Relaxed structures from a DFT study of interstitial N at the Σ5 (210)[001] symmetric tilt grain boundary in fcc Cu; one N atom per 0.14 nm² of boundary, pulled along its normal at 0 K with the lateral lattice held, 30-site bicrystal 3.6 Å across at its narrowest with boundaries 12 Å apart

They can include metastable forms, forms that only their symmetry keeps from distorting, and reference structures, such as a clean host or a free molecule. Many lattices were held, and may come from another functional. Learned potentials proposed many of the starting structures, and made any amorphous part.

A periodic cell (30 Cu and 2 N atoms), relaxed in r2SCAN with the lattice held, which leaves a compressive stress of 7.4 GPa along z:
32
Lattice="3.5824 0 0 -1.7912 4.0053 0 0 0 24.7326" pbc="T T T"
Cu 0.894 0.264 0.01
N 0.894 3.996 0.006
Cu 0.893 2.484 1.235
Cu 2.684 0.892 1.859
Cu -0.899 3.286 2.714
Cu 0.893 1.658 3.479
Cu 2.684 0.063 4.24
Cu -0.898 2.446 5.032
Cu 0.893 0.818 5.806
Cu 0.893 3.196 6.574
Cu 2.684 1.568 7.348
Cu -0.898 3.951 8.141
Cu 0.893 2.355 8.902
Cu 2.684 0.727 9.666
Cu -0.898 3.12 10.522
Cu 0.892 1.527 11.146
N 0.893 0.013 12.372
Cu 0.893 3.744 12.377
Cu 0.895 1.524 13.601
Cu -0.896 3.117 14.226
Cu 2.686 0.723 15.08
Cu 0.895 2.351 15.845
Cu -0.896 3.947 16.606
Cu 2.686 1.564 17.398
Cu 0.894 3.192 18.172
Cu 0.894 0.814 18.94
Cu -0.897 2.442 19.715
Cu 2.685 0.059 20.507
Cu 0.894 1.655 21.268
Cu -0.897 3.282 22.033
Cu 2.685 0.889 22.888
Cu 0.895 2.482 23.512

A periodic cell (30 Cu and 2 N atoms), relaxed in r2SCAN with the lattice held, which leaves a compressive stress of 0.6 GPa along z:
32
Lattice="3.5824 0 0 -1.7912 4.0053 0 0 0 25.4746" pbc="T T T"
Cu 0.893 0.198 0.011
N 0.894 3.904 0.006
Cu 0.894 2.406 1.27
Cu 2.684 0.796 1.924
Cu -0.898 3.199 2.811
Cu 0.893 1.594 3.575
Cu 2.684 0.012 4.372
Cu -0.898 2.412 5.186
Cu 0.893 0.803 5.975
Cu 0.893 3.197 6.775
Cu 2.684 1.588 7.564
Cu -0.898 3.988 8.379
Cu 0.893 2.407 9.175
Cu 2.685 0.801 9.94
Cu -0.898 3.204 10.827
Cu 0.893 1.595 11.481
N 0.894 0.099 12.746
Cu 0.894 3.804 12.737
Cu 0.895 1.601 14.006
Cu -0.896 3.211 14.659
Cu 2.687 0.807 15.548
Cu 0.896 2.412 16.312
Cu -0.895 3.992 17.108
Cu 2.687 1.592 17.923
Cu 0.895 3.2 18.713
Cu 0.896 0.805 19.512
Cu -0.896 2.413 20.302
Cu 2.686 0.013 21.118
Cu 0.894 1.593 21.914
Cu -0.897 3.197 22.677
Cu 2.685 0.794 23.566
Cu 0.894 2.404 24.219

A periodic cell (30 Cu and 2 N atoms), relaxed in r2SCAN with the lattice held, which leaves a tensile stress of 5.1 GPa along z:
32
Lattice="3.5824 0 0 -1.7912 4.0053 0 0 0 26.2165" pbc="T T T"
Cu 0.894 0.178 0.008
N 0.894 3.855 0.002
Cu 0.893 2.381 1.307
Cu 2.684 0.755 1.994
Cu -0.898 3.161 2.909
Cu 0.893 1.569 3.673
Cu 0.893 4 4.505
Cu -0.898 2.405 5.339
Cu 0.894 0.808 6.144
Cu 0.894 3.209 6.973
Cu 2.685 1.612 7.778
Cu 0.894 0.017 8.613
Cu 0.895 2.449 9.444
Cu 2.686 0.857 10.208
Cu -0.896 3.264 11.124
Cu 0.895 1.638 11.81
N 0.896 0.164 13.115
Cu 0.896 3.841 13.109
Cu 0.897 1.642 14.416
Cu -0.894 3.267 15.1
Cu 2.688 0.86 16.018
Cu 0.897 2.451 16.781
Cu 0.897 0.018 17.613
Cu 2.688 1.613 18.448
Cu 0.897 3.209 19.253
Cu 0.897 0.807 20.081
Cu -0.895 2.404 20.887
Cu 0.896 3.998 21.721
Cu 0.895 1.566 22.553
Cu -0.896 3.157 23.316
Cu 2.686 0.751 24.234
Cu 0.895 2.376 24.918

A periodic cell (30 Cu and 2 N atoms), relaxed in r2SCAN with the lattice held, which leaves a tensile stress of 9.6 GPa along z:
32
Lattice="3.5824 0 0 -1.7912 4.0053 0 0 0 26.9585" pbc="T T T"
N 0.897 3.807 0.023
Cu 0.896 2.348 1.349
Cu 2.687 0.711 2.065
Cu -0.895 3.118 3.012
Cu 0.896 1.537 3.774
Cu 0.896 3.978 4.639
Cu -0.895 2.393 5.493
Cu 0.897 0.806 6.315
Cu 0.897 3.217 7.17
Cu 2.688 1.631 7.992
Cu 0.897 0.045 8.845
Cu 0.898 2.485 9.71
Cu 2.688 0.904 10.472
Cu -0.894 3.311 11.419
Cu 0.897 1.674 12.135
N 0.896 0.214 13.461
Cu 0.897 3.864 13.5
Cu 0.898 1.645 14.826
Cu -0.894 3.282 15.561
Cu 2.689 0.877 16.487
Cu 0.899 2.462 17.256
Cu 0.898 0.03 18.122
Cu 2.69 1.62 18.972
Cu 0.898 3.211 19.794
Cu 0.898 0.807 20.649
Cu -0.893 2.398 21.471
Cu 0.898 3.989 22.32
Cu 0.897 1.558 23.187
Cu -0.894 3.143 23.955
Cu 2.688 0.739 24.881
Cu 0.897 2.376 25.617
Cu 0.897 0.158 26.941

A periodic cell (30 Cu and 2 N atoms), relaxed in r2SCAN with the lattice held, which leaves a tensile stress of 7.5 GPa along z:
32
Lattice="3.5824 0 0 -1.7912 4.0053 0 0 0 27.7005" pbc="T T T"
Cu 0.903 3.107 1.574
Cu 2.695 1.556 2.488
Cu -0.888 3.974 3.212
Cu 0.904 2.402 4.053
Cu 2.696 0.796 4.904
Cu -0.887 3.221 5.741
Cu 0.905 1.638 6.552
Cu 2.696 0.047 7.391
Cu -0.886 2.461 8.222
Cu 0.905 0.874 9.052
Cu 0.907 3.315 9.894
Cu 2.696 1.726 10.679
Cu 0.904 0.124 11.599
Cu 0.905 2.534 12.325
Cu 2.693 0.803 13.467
N 0.902 0.979 13.488
Cu 0.898 0.908 15.425
Cu -0.895 2.459 16.339
Cu 2.689 0.042 17.062
Cu 0.897 1.614 17.904
Cu -0.895 3.22 18.754
Cu 2.688 0.795 19.591
Cu 0.896 2.378 20.402
Cu -0.894 3.97 21.241
Cu 2.687 1.555 22.073
Cu 0.896 3.144 22.903
Cu 0.895 0.702 23.744
Cu -0.895 2.291 24.529
Cu 0.897 3.892 25.449
Cu 0.895 1.483 26.175
N 0.899 3.036 27.339
Cu -0.892 3.214 27.317

A periodic cell (30 Cu and 2 N atoms), relaxed in r2SCAN with the lattice held, which leaves a tensile stress of 11.0 GPa along z:
32
Lattice="3.5824 0 0 -1.7912 4.0053 0 0 0 28.4425" pbc="T T T"
Cu 0.902 3.07 1.587
Cu 2.693 1.522 2.602
Cu -0.89 3.934 3.313
Cu 0.902 2.374 4.165
Cu 2.694 0.769 5.052
Cu -0.889 3.197 5.899
Cu 0.902 1.62 6.727
Cu 2.693 0.031 7.591
Cu -0.889 2.451 8.436
Cu 0.902 0.867 9.282
Cu 0.904 3.311 10.155
Cu 2.694 1.725 10.939
Cu 0.902 0.124 11.891
Cu 0.904 2.519 12.63
Cu 2.692 0.794 13.777
N 0.901 0.991 13.848
Cu 0.899 0.946 15.809
Cu -0.893 2.493 16.824
Cu 2.69 0.082 17.535
Cu 0.898 1.641 18.387
Cu -0.895 3.246 19.275
Cu 2.688 0.818 20.121
Cu 0.897 2.396 20.949
Cu -0.894 3.985 21.813
Cu 2.687 1.565 22.658
Cu 0.896 3.15 23.505
Cu 0.895 0.706 24.377
Cu -0.895 2.292 25.161
Cu 0.897 3.894 26.113
Cu 0.896 1.498 26.851
Cu -0.893 3.223 27.999
N 0.899 3.026 28.069

A periodic cell (30 Cu and 2 N atoms), relaxed in r2SCAN with the lattice held, which leaves a tensile stress of 13.6 GPa along z:
32
Lattice="3.5824 0 0 -1.7912 4.0053 0 0 0 29.1844" pbc="T T T"
Cu 0.903 3.048 1.601
Cu 2.697 1.5 2.725
Cu -0.886 3.904 3.427
Cu 0.906 2.351 4.294
Cu 2.698 0.746 5.21
Cu -0.884 3.174 6.069
Cu 0.907 1.597 6.916
Cu 2.698 0.009 7.801
Cu -0.884 2.431 8.662
Cu 0.907 0.847 9.521
Cu 0.908 3.29 10.426
Cu 2.698 1.703 11.213
Cu 0.905 0.102 12.183
Cu 0.906 2.49 12.945
Cu 2.694 0.784 14.088
N 0.903 0.992 14.214
Cu 0.899 0.961 16.193
Cu -0.894 2.509 17.317
Cu 2.688 0.105 18.019
Cu 0.896 1.658 18.887
Cu -0.897 3.263 19.802
Cu 2.686 0.836 20.661
Cu 0.894 2.413 21.508
Cu -0.897 4.001 22.393
Cu 2.685 1.58 23.255
Cu 0.894 3.163 24.114
Cu 0.892 0.72 25.018
Cu -0.897 2.307 25.806
Cu 0.896 3.908 26.774
Cu 0.894 1.519 27.537
Cu -0.894 3.225 28.679
N 0.897 3.017 28.806

A periodic cell (30 Cu and 2 N atoms), relaxed in r2SCAN with the lattice held, which leaves a tensile stress of 15.7 GPa along z:
32
Lattice="3.5824 0 0 -1.7912 4.0053 0 0 0 29.9264" pbc="T T T"
Cu 0.898 3.026 1.609
Cu 2.691 1.48 2.846
Cu -0.893 3.876 3.545
Cu 0.899 2.325 4.433
Cu 2.693 0.722 5.365
Cu -0.891 3.15 6.238
Cu 0.901 1.573 7.103
Cu 0.901 3.992 8.005
Cu -0.89 2.41 8.881
Cu 0.902 0.828 9.753
Cu 0.904 3.269 10.683
Cu 2.694 1.683 11.48
Cu 0.902 0.081 12.45
Cu 0.903 2.468 13.251
Cu 2.693 0.791 14.396
N 0.902 1.015 14.583
Cu 0.903 0.99 16.573
Cu -0.888 2.535 17.809
Cu 2.695 0.139 18.508
Cu 0.903 1.69 19.395
Cu -0.889 3.293 20.327
Cu 2.693 0.866 21.2
Cu 0.902 2.442 22.065
Cu 0.902 0.023 22.966
Cu 2.693 1.605 23.843
Cu 0.901 3.186 24.715
Cu 0.899 0.745 25.646
Cu -0.892 2.331 26.442
Cu 0.9 3.933 27.412
Cu 0.899 1.547 28.214
Cu -0.893 3.224 29.36
N 0.898 3 29.545

A periodic cell (30 Cu and 2 N atoms), relaxed in r2SCAN with the lattice held, which leaves a tensile stress of 17.0 GPa along z:
32
Lattice="3.5824 0 0 -1.7912 4.0053 0 0 0 30.6684" pbc="T T T"
Cu 0.901 2.987 1.623
Cu 2.691 1.441 2.984
Cu -0.893 3.828 3.69
Cu 0.9 2.272 4.596
Cu 2.692 0.672 5.53
Cu -0.89 3.098 6.417
Cu 0.901 1.521 7.294
Cu 0.902 3.939 8.209
Cu -0.889 2.358 9.096
Cu 0.902 0.778 9.979
Cu 0.905 3.214 10.928
Cu 2.696 1.63 11.74
Cu 0.903 0.027 12.683
Cu 0.904 2.417 13.553
Cu 2.694 0.802 14.731
N 0.902 1.039 14.969
Cu 0.902 1.024 16.958
Cu -0.885 2.568 18.317
Cu 2.699 0.18 19.023
Cu 0.907 1.737 19.929
Cu -0.886 3.337 20.864
Cu 2.697 0.912 21.75
Cu 0.906 2.49 22.628
Cu 0.907 0.072 23.542
Cu 2.698 1.655 24.429
Cu 0.906 3.236 25.312
Cu 0.904 0.8 26.26
Cu -0.887 2.385 27.074
Cu 0.906 3.989 28.014
Cu 0.904 1.598 28.886
Cu -0.888 3.213 30.064
N 0.904 2.975 30.303

A periodic cell (30 Cu and 2 N atoms), relaxed in r2SCAN with the lattice held, which leaves a tensile stress of 13.3 GPa along z:
32
Lattice="3.5824 0 0 -1.7912 4.0053 0 0 0 32.1524" pbc="T T T"
Cu 0.899 1.138 1.693
Cu 2.691 1.695 3.458
Cu 0.899 0.162 4.223
Cu 0.901 2.549 5.091
Cu 2.694 0.95 5.988
Cu -0.888 3.372 6.809
Cu 0.903 1.794 7.706
Cu 2.693 0.21 8.575
Cu -0.889 2.644 9.419
Cu 0.903 1.063 10.288
Cu 0.904 3.468 11.198
Cu 2.696 1.911 12.044
Cu 0.904 0.317 12.781
Cu 0.904 2.782 13.863
Cu -0.888 2.87 15.806
N 0.903 2.857 15.825
Cu 0.903 2.873 17.77
Cu -0.887 2.32 19.536
Cu 0.904 3.853 20.299
Cu 0.902 1.466 21.168
Cu -0.89 3.065 22.065
Cu 2.691 0.642 22.886
Cu 0.9 2.219 23.782
Cu -0.891 3.804 24.651
Cu 2.691 1.369 25.495
Cu 0.899 2.949 26.364
Cu 0.898 0.543 27.274
Cu -0.894 2.099 28.12
Cu 0.897 3.693 28.857
Cu 0.897 1.227 29.939
Cu 2.69 1.138 31.881
N 0.899 1.151 31.9

A periodic cell (30 Cu and 2 N atoms), relaxed in r2SCAN with the lattice held, which leaves a tensile stress of 14.9 GPa along z:
32
Lattice="3.5824 0 0 -1.7912 4.0053 0 0 0 32.8943" pbc="T T T"
Cu 0.902 1.186 1.694
Cu 2.691 1.674 3.57
Cu 0.899 0.151 4.368
Cu 0.901 2.533 5.24
Cu 2.693 0.935 6.145
Cu -0.889 3.357 6.981
Cu 0.902 1.778 7.888
Cu 2.693 0.192 8.77
Cu -0.889 2.625 9.626
Cu 0.904 1.042 10.506
Cu 0.905 3.446 11.433
Cu 2.697 1.891 12.291
Cu 0.906 0.29 13.022
Cu 0.907 2.763 14.189
Cu -0.884 2.828 16.16
N 0.907 2.817 16.175
Cu 0.908 2.831 18.14
Cu -0.883 2.339 20.016
Cu 0.909 3.863 20.813
Cu 0.907 1.481 21.686
Cu -0.885 3.079 22.592
Cu 2.697 0.658 23.428
Cu 0.906 2.237 24.335
Cu -0.885 3.823 25.217
Cu 2.698 1.39 26.074
Cu 0.905 2.974 26.954
Cu 0.903 0.57 27.88
Cu -0.889 2.126 28.738
Cu 0.903 3.727 29.47
Cu 0.902 1.254 30.637
N 0.903 1.199 32.623
Cu 2.694 1.189 32.608

A periodic cell (30 Cu and 2 N atoms), relaxed in r2SCAN with the lattice held, which leaves a tensile stress of 11.1 GPa along z:
32
Lattice="3.5824 0 0 -1.7912 4.0053 0 0 0 27.3295" pbc="T T T"
N 0.902 3.776 0.059
Cu 0.903 2.313 1.371
Cu 2.694 0.678 2.085
Cu -0.888 3.094 3.057
Cu 0.903 1.524 3.817
Cu 0.903 3.984 4.694
Cu -0.888 2.413 5.559
Cu 0.904 0.84 6.39
Cu 0.904 3.268 7.254
Cu 2.695 1.696 8.082
Cu 0.905 0.123 8.951
Cu 0.905 2.587 9.827
Cu 2.695 1.019 10.577
Cu -0.888 3.427 11.574
Cu 0.904 1.79 12.274
N 0.901 0.276 13.515
Cu 0.901 3.916 13.74
Cu 0.899 1.573 15.021
Cu -0.893 3.198 15.858
Cu 2.69 0.796 16.707
Cu 0.899 2.386 17.509
Cu -0.892 3.982 18.394
Cu 2.69 1.569 19.237
Cu 0.898 3.166 20.071
Cu 0.899 0.77 20.937
Cu -0.893 2.367 21.767
Cu 0.898 3.965 22.617
Cu 0.898 1.548 23.502
Cu -0.893 3.137 24.279
Cu 2.69 0.742 25.184
Cu 0.899 2.386 25.97
Cu 0.902 0.135 27.286
